DFT results

[GGA-PBEsol] Ba2PtPd(100) slab [P21/m], 17.1 Å film: work function = 2.68 eV
[HSE06 hybrid DFT] MgY2Ag(110) slab [P4/mmm], 13.0 Å film (remark: doubtful: it includes the strain energy of another functional's geometry): surface energy = 1.05 J/m2
[r2SCAN meta-GGA] ZnSe [R3m]: calculated smallest direct gap = 1.901 eV [experimental value: ZnSe (zincblende, F-43m): band gap = 2.82 eV (0 K)]
[HSE03] Ni3In [P63/mmc], Nb substituting for In, 1 in 6 (remark: doubtful: the average over energy may be far from the value at the Fermi level itself, and can even change the other way): spin polarisation near the Fermi level = -16.85 %
[HSE06 hybrid DFT] Fe2Hf3Si4(010) slab [C2/m], 7.8 Å film: density of states within about 0.2 eV of the Fermi level = 0.301 states/eV per atom, spin polarisation near the Fermi level = -1.61 %, largest spin moment on one atom = 2.902 μB
[GGA-PBEsol] Si6C5Ge [C222], neutral silicon antisite on the germanium site (Si_Ge), 48-atom cell, from the pure elements (remark: doubtful: the cell isn't fully relaxed): formation energy = -0.28 eV
[r2SCAN meta-GGA] SrCaNI [R3m], neutral strontium vacancy (V_Sr), 28-atom cell, from the pure elements: formation energy = 4.49 eV
[r2SCAN meta-GGA] TiHfCN [P4/mmm], (110) surface, 6.6 Å film (remark: doubtful): work function = 2.98 eV
[BLYP] CsAlTe2(100) slab [C2/c], 11.1 Å film: ionization potential = 3.95 eV
[GGA-PBEsol] TiSn7O16 [C2]: volume = 11.7 Å³/atom
[GGA-PBEsol] Ca3Mg2Ga [Cmmm] (remark: without LO-TO splitting): highest zone-center phonon = 234 cm-1
[r²SCAN+rVV10] NbMo3S2Se6 [Cm], neutral Se-on-Mo antisite (site 1 of 3), 24-atom cell: density of states within about 0.4 eV of the Fermi level = 0.413 states/eV per atom
[DFT-LDA] Rb5RhSeO2 [P4/mmm], neutral Rb vacancy (13-fold site), 36-atom cell, from the pure elements (remark: doubtful: it includes the strain energy of another functional's geometry): formation energy = 1.64 eV
[r2SCAN meta-GGA] La3Pd8Cu [Cm], neutral palladium vacancy (V_Pd) (site 1 of 4), 36-atom cell: mean outward shift of the defect site's first shell of neighbours = 0.032 Å, largest shift of a host atom = 0.631 Å
[DFT-LDA] YPSe4 [P-1], two-dimensional crystal, 1 layer: electron effective mass = 0.87 m_e
[PET-OMAD-S (machine-learned potential)] SrCa2Zn2Ga2 [R-3m]: elastic constant C44 = 24.42 GPa, Poisson's ratio (Hill average) = 0.211, longitudinal speed of sound in a polycrystal = 3.812 km/s, transverse speed of sound in a polycrystal = 2.306 km/s, elastic Debye temperature = 260.1 K